1. rhombohedral Ti₂W₅ in R3̄m, No. 166, (101̄1) face, top layer Ti, then W: r2SCAN surface energy 3.20 J/m²
2. tetragonal SrGaAlTe₄ in P4/nbm, No. 125, (100) face, top layer 2 Te, then SrGaAl: r2SCAN+rVV10 surface energy 0.33 J/m²
3. trigonal Pt₂In₃ in P3̄m1, No. 164, (101̄0) face, top layer half a layer of In, then PtIn: r2SCAN surface energy 1.02 J/m²
4. trigonal MgRhTeO₆ in P3̄1c, No. 163, (0001) face, top layer half a layer of Mg, then 3 O: r2SCAN surface energy 0.62 J/m²
5. cubic sodium hydride (NaH) in Fm3̄m, No. 225, (100) face, top layer NaH, then NaH: r2SCAN surface energy 0.25 J/m²
6. orthorhombic Ba₄InO in Cmcm, No. 63, (100) face, top layer Ba₄InO, then Ba₄InO: r2SCAN+rVV10 surface energy 0.53 J/m²
7. α-gadolinium metaborate, (101̄) face, top layer 2 O, then B: r2SCAN surface energy 0.53 J/m²
8. rock-salt scandium arsenide, (110) face, top layer ScAs, then ScAs: r2SCAN surface energy 1.48 J/m²
9. monoclinic Cd₂Si₂AsP₃ in C2, No. 5, (100) face, top layer half a layer of P, then CdSi: r2SCAN surface energy 1.07 J/m²
10. chalcopyrite zinc silicon nitride, (102) face, top layer N, then Zn₂Si₂N₂: r2SCAN surface energy 2.40 J/m²
11. monoclinic La₅Nb₂O₁₂ in C2/m, No. 12, (100) face, top layer 2 La, then 4 O: r2SCAN (remark: The ionisation energy lies outside the usual range, so it may be wrong) surface energy 1.21 J/m²
12. triclinic Ag(AsF₆)₂ in P1̄, No. 2, (21̄0) face, top layer 2 F (out of Ag(AsF6)2), then AgAs2F10 (out of Ag(AsF6)2) and Ag(AsF6)2: r2SCAN+rVV10 surface energy 0.27 J/m²